Simulation summary

the gas-phase dissociation GaMe(NHtBu) → GaMe + NHtBu by B2GP-PLYP-D3(BJ)//ωB97X-D3(BJ) (remark: not checked against measurements) -> bond dissociation energy (BDE) at 0 K 1.95 eV
a 4-atom Pt cluster on Cu(100), lowest form found, unreacted with the surface by r²SCAN+rVV10 (remark: this method missed its lab check; a larger cell may hold a lower, longer shape) -> −E_form per atom of the adsorbed cluster, relative to isolated adatoms (positive = stable) 0.28 eV, binding energy of one atom to the rest of the adsorbed cluster, relative to an isolated adatom (positive if bound) 0.17 eV, energy per atom above the bulk-metal reference 0.42 eV, cluster binding energy per atom with respect to atoms in vacuum (> 0 if bound) 5.69 eV, E_frag (2 + 2 atoms, fragments adsorbed) 0.68 eV
isolated neutral Mg–Ga diatomic system, lowest potential curve found, separated-atom asymptote set to zero by scalar-relativistic MP2 (remark: not checked against measurements) -> E_int at R = 0.5 Å 742.1 eV, E_int at R = 0.6 Å 435.3 eV, E_int at R = 0.7 Å 264.4 eV, E_int at R = 0.8 Å 157.2 eV, E_int at R = 0.9 Å 95.41 eV, E_int at R = 1 Å 60.17 eV
amorphous InGaZnO4 of low density (5.53 g/cm³), Zn atom (with a share of the trapped electrons; neighbours O at 1.98, 2.05 and 2.07 Å; nearest metal In at 2.57 Å; 2.03 Å from the defect) at an O vacancy (charge 0; the missing O was bonded to 3 In and 1 Zn; nearest metals In at 1.7 Å, Zn at 2.0 Å, In at 2.5 Å, In at 2.9 Å and In at 2.9 Å) by HSE06 ΔSCF on r²SCAN geometries (remark: not checked against measurements; a learned potential made the glass) -> XPS chemical shift ΔE_b of the Zn 2p level relative to its mean in the defect-free film -0.02 eV
OH⁻-induced splitting of the Si–N bond of the water-solvated silicon nitride cluster Si(OH)2F-NHSiH3, microsolvated by 3 extra waters, 1 mol/L etchant, associative route by PBE0-D3(BJ)/SMD//B3LYP-D4 (remark: this method missed its lab check) -> ΔG_RC relative to isolated reactants (T = 25 °C) -22.2 kJ/mol, Gibbs free energy of the first transition state (Si-O bond formation and 2 H transfers) relative to the separated reactants at 25 °C 32.6 kJ/mol, G_rel of the 1st intermediate (adduct, T = 25 °C, referenced to separated reactants) -14.9 kJ/mol, ΔG of TS2 vs. separated reactants (H transfer, 25 °C) 14.8 kJ/mol, G(INT2, adduct) − G(separated reactants) at 25 °C 12.2 kJ/mol, relative Gibbs energy of intermediate 3 (adduct, 25 °C, separated reactants = 0) -4.6 kJ/mol
molecule of N2 occupying an interstice in an amorphous oxide of In and Zn in the atomic ratio 1:2, at a site beside a void where it rests at charge 0 as an N2 molecule, with N bonded to Zn at 2.07 Å, and N bonded to In at 2.62 Å, Fermi level at the conduction band minimum, against N2 gas by HISS (remark: a learned potential made the glass; not checked against measurements; without dispersion; one site in one model) -> formation energy at charge 0 1.30 eV
gas-phase reaction Mo(OiPr)4 → MoH(OiPr)3 + Me2CO by transition-state theory on r²SCAN-D4//PBE0-D3(BJ) (remark: not checked against measurements; the saddle lies below the separated products; a ground state's spin is unsure) -> log10 of the HPL rate constant k∞ in s⁻¹ at 200 °C 1.1, log10 of the HPL rate constant k∞ in s⁻¹ at 300 °C 3.2, log10 of the HPL rate constant k∞ in s⁻¹ at 400 °C 4.8
amorphous HfO2 with 6.7 OH per 100 Å² of surface, reaction O-H* + MoCl5 → O-MoCl4* + HCl at a full inhibitor layer of acetic acid (bound by AcOH + OH* → C2H3O2* + H2O; 6.7 per nm²), less one molecule per cell,, slab cell with a surface area of 1.19 nm² by rev-vdW-DF2//r²SCAN+rVV10 (remark: not checked against measurements; a surface atom is drawn up, over an unknown barrier; from a constrained structure, not a true saddle; one patch of a glass that a learned potential made) -> E_TS − E(separated reactants) 1.73 eV, activation barrier from the adsorbed state 2.94 eV, shift of the transition-state energy by the inhibitor, inhibited less uninhibited surface, each at its best site 3.36 eV
Si(100)-(2×1):Cl with one Cl on each dimer atom, etch step (*Si)2SiCl2 + Cl2(g) → (*Si)SiCl3 + *SiCl (Cl2 breaking the Si-Si back bond; once the site has reacted with 1 Cl2), A = 1.18 nm² per surface cell by HSE06-D3(BJ)//r²SCAN+rVV10 (remark: not checked against measurements; includes the strain of a crowded layer) -> ΔE_ads before reaction (negative if bound) -0.21 eV, energy of the product relative to the separated reactants -2.64 eV
gas-phase dissociation AlMe(SiMe3)⁺ → AlMe⁺ + SiMe3 by ωB97M-V//ωB97X-D3(BJ) (remark: not checked against measurements) -> energy change on dissociation at 0 K 3.51 eV
Cu2O(100) with 5.6 bridging OH per nm² (a model of copper's native oxide), carrying the product of O-H* + MoCl5 → O-MoCl4* + HCl, reaction MoCl4* + H2 → MoHCl3* + HCl, slab cell with a surface area of 1.43 nm² by HSE06-D3(BJ)//r²SCAN+rVV10 (remark: not checked against measurements; a lower path may exist; its electronic state is in doubt) -> activation barrier from the adsorbed state 1.19 eV, E_TS − E(separated reactants) 1.09 eV
molecule of O2 occupying an interstice in an amorphous oxide of In and Zn in the atomic ratio 1:3, at a void-edge site hosting molecular O2 (S = 1) at q = 0, neither O coordinated to a metal, E_F = E_C, O2 gas reference by HSE06 (relaxed in HSE06) (remark: a learned potential made the glass; not checked against measurements, and a related check on crystals missed; without dispersion; one site in one model) -> formation energy at charge 0 1.36 eV, formation energy at charge -1 1.06 eV, formation energy at charge -2 0.66 eV
Ga-substituted wurtzite Al0.83Sc0.17N (33.3% cation-site substitution), cell relaxed to zero stress, single Al24Ga16Sc8N48 SQS, all units switched together via the layered hexagonal phase by DFT-PBEsol (remark: the same calculation in r2SCAN+rVV10 missed its lab check; real films switch at far lower fields) -> E_c (intrinsic, max. path slope, forward) 24.6 MV/cm, E_c (intrinsic, max. path slope, backward) 24.4 MV/cm
isolated neutral C–O diatomic system, lowest potential curve found, separated-atom asymptote set to zero by scalar-relativistic MP2 (remark: not checked against measurements) -> E_int at R = 0.25 Å 744.0 eV, E_int at R = 0.3 Å 507.4 eV, E_int at R = 0.35 Å 366.0 eV, E_int at R = 0.4 Å 269.5 eV, E_int at R = 0.45 Å 194.2 eV, E_int at R = 0.5 Å 136.8 eV
single Ir adatom on fcc Co(111) by RPBE (remark: the same calculation in r2SCAN+rVV10 missed its lab check on metal adatoms) -> adatom adsorption energy E_ads (gas-phase atom as zero, negative if bound) -5.087 eV
the reaction HCN* → CN* + H* on Si-terminated ZrSi2(021) (axes c < a < b) by optB88-vdW//rev-vdW-DF2 (remark: the same calculation in rev-vdW-DF2 missed its lab check; the surface itself rearranges) -> E_TS − E_IS, with the adsorbed reactant as initial state 1.29 eV, TS energy vs. gas-phase reactant -0.51 eV
isolated neutral B–Xe diatomic system, lowest potential curve found, separated-atom asymptote set to zero by scalar-relativistic LDA (remark: not checked against measurements) -> E_int at R = 0.15 Å 8889.5 eV, E_int at R = 0.2 Å 5192.1 eV, E_int at R = 0.25 Å 3239.9 eV, E_int at R = 0.3 Å 2137.6 eV, E_int at R = 0.35 Å 1488.5 eV, E_int at R = 0.4 Å 1081.3 eV
Ag_In point defect in suspended monolayer InSe by dielectric-dependent range-separated hybrid r²SCAN (remark: a charge is only barely stable) -> most stable charge state for E_F at midgap 0.00 e, highest stable charge state 1 e, lower limit of the stable charge-state range -2 e
isolated neutral C–Ca diatomic system, unrestricted formalism, lowest electronic state obtained by scalar-relativistic Hartree-Fock (remark: unlike r2SCAN's) -> 2M_S at R = 0.15 Å 2, 2M_S at R = 1.6 Å 4, 2M_S at R = 1.8 Å 4
α-quartz SiO2 (P3221), interstitial C, charge 0, C1 symmetry by RPBE at r²SCAN's lattice -> C-O bond distance at the defect site 1.238 Å
SiGe (F-43m) with Sb on 6.25% of the Si sites (1.5×10²¹ cm⁻³), ordered alloy, periodic array of neutral dopants, at the undoped r2SCAN lattice, no spin-orbit coupling by HSE06 on r²SCAN geometries (remark: not checked against measurements; the sampled k-points may miss some valleys) -> E_F − E_CBM 0.369 eV
a free-standing (101) film of 16 cation layers cut from polar orthorhombic (Pca21) Hf0.5Zr0.5O2, polar axis c, Hf and Zr in alternate planes, bare by one-shot HSE06 on r²SCAN+rVV10 orbitals and geometries (remark: not checked against measurements; unsure, as the film's gap is nearly or fully closed in r2SCAN+rVV10; includes the effect of the field from its faces' net charge; it may have no barrier to the lower form; only metastable) -> surface excess energy per unit area relative to the parent crystal, averaged over both sides 2.001 J/m², energy measured from that of the bulk P21/c monoclinic structure 353.4 meV per cation
polar dissociation of an isolated GaH(NH3) molecule to GaH⁻ and NH3⁺ by electron impact by PBE0-D3(BJ)//ωB97X-D3(BJ) (remark: not checked against measurements) -> thermodynamic threshold (T = 0 K) 10.24 eV
B substituting for one Mo atom 0.7 Å beneath the stepped Mo(321) surface by rev-vdW-DF2 -> height of B relative to the top atomic plane of the clean surface -1.25 Å, distance of B from the ideal lattice position 0.66 Å, distance from the boron atom to its nearest molybdenum neighbor 2.30 Å, net Bader charge of B -0.76 e, maximal displacement magnitude among host atoms 0.09 Å
the gas-phase ion-pair formation e⁻ + ReI3 → ReI2⁺ + I⁻ + e⁻ by ωB97M-V//ωB97X-D3(BJ) (remark: not checked against measurements) -> thermodynamic threshold (T = 0 K) 7.59 eV
wurtzite ZnO, interstitial H neighboring a N substitutional on O, charge +1, spin 1/2, about Cs symmetry, nucleus: Zn with 3 O at 1.90 to 1.93 Å and 1 H at 2.09 Å, 2.76 Å from the atom with the most spin by r²SCAN on HSE06 geometries (remark: the isotropic part lacks core polarization) -> isotropic part of the zinc-67 hyperfine coupling -8.26 MHz, ⁶⁷Zn dipolar hyperfine coupling T (A∥ = a_iso + 2T) 0.90 MHz
amorphous Al2O3 on amorphous InGaZn4O7, added N atom (bonded to 2 Al at 1.84 to 1.94 Å, 1 Ga at 1.97 Å and 1 Zn at 2.00 Å; 1.2 Å into the amorphous Al2O3 from the interface) at an O vacancy with 2 N in place of 2 O beside it (charge +3; spin moment 1 μB; 1.3 Å into the amorphous Al2O3 from the interface) in a stack by PBEsol ΔSCF on HSE06 geometries (remark: atoms' shifts narrowly missed their lab check; one small model of the interface; the mean of any spin-split line; includes a wider rearrangement of the stack; atoms move off their sites) -> N 1s core level to amorphous InGaZn4O7 VBM energy separation (calibrated to one measured peak) 396.09 eV
indium-doped 3C-SiC (F-43m) with [In_C] = 7.6×10²⁰ cm⁻³ (1.56% of that sublattice), non-SOC calculation, ordered array of neutral impurities, host at its undoped r2SCAN lattice constants by DFT-r2SCAN (remark: not checked against measurements) -> band velocity relative to the undoped band's (corrected for the array's band folding, valence band, at the level that one hole per dopant would reach) 0.87, fraction of spectral weight preserved in the unfolded valence band at the energy that one hole per impurity atom would reach 81 %, share of the band on In (valence band, at the level that one hole per dopant would reach) 0.6 %, share of the band on the replaced atom before doping (valence band, at the level that one hole per dopant would reach) 1.1 %
MIM capacitor stack with an amorphous Ta2O5 dielectric and TiN(001) electrodes, interface-2 by DFT-r2SCAN (remark: one small model of the interface; the same calculation in HSE06 failed its lab check) -> n-type Schottky barrier height (metal Fermi level to oxide CBM) 0.62 eV
Zn(C2H5)F* dissociation into ZnF* and C2H5* on Ru(0001) by RPBE//rev-vdW-DF2 (remark: this method puts whole depositions too far uphill) -> energy of reaction with all species adsorbed separately -0.50 eV
reaction Mo(N(CH3)2)4(g) + 2/3 Si3H8(g) → MoSi2(s) + 4 HN(CH3)2(g) + 2/3 H2(g) by RPBE//rev-vdW-DF2 (remark: this method missed its lab check, putting depositions too far uphill) -> reaction energy (electronic) -3.70 eV, reaction Gibbs energy at 200 °C with all gaseous species at partial pressures of 1 bar -5.23 eV, reaction Gibbs energy at 300 °C with all gaseous species at partial pressures of 1 bar -5.60 eV, reaction Gibbs energy at 400 °C with all gaseous species at partial pressures of 1 bar -5.97 eV
vacuum-separated ZrO2 (001) slab containing 6 cation planes and constructed from the non-centrosymmetric orthorhombic structure (space group Pca2_1), polar c axis, F⁻ adsorption on the positive face and F-for-O substitution on the negative face, 1 of each per 27 Å² surface cell by one-shot HSE06 on r²SCAN+rVV10 orbitals and geometries (remark: not checked against measurements; the k-mesh can miss a band edge) -> bulk-referenced electron affinity (positive polarization face) 1.74 eV, χ (bulk CBM, P⁻ surface) 2.81 eV